Q: What does PET-MAD-S 1.6 (machine-learned potential) give for a neutral Si interstitial in GeSiS4 (I-4) (30-atom cell, from the pure elements)?
A: The defect formation energy is 2.46 eV.

Task: estimate the PET-OMAD-S (machine-learned potential) result for neutral Vac_Sn (next to 1 Ge and 3 Si) in ordered Sn0.5Ge0.25Si0.25 (P3m1) (pure-element reservoirs, 32-atom supercell).
Answer: defect formation energy 2.97 eV

Q: What does PBEsol give for a neutral O vacancy (site 3 of 4) in Ba2Hf7O16 (R-3) (25-atom cell, from the pure elements) (remark: doubtful)?
A: The defect formation energy is 6.40 eV.

Q: What does r2SCAN give for neutral Vac_Ge in ordered TiSi0.5Ge0.5 (C2/m) (pure-element reservoirs, 28-atom supercell) (remark: doubtful: the cell's symmetry or starting geometry may have kept it from a lower structure)?
A: The defect formation energy is 1.78 eV.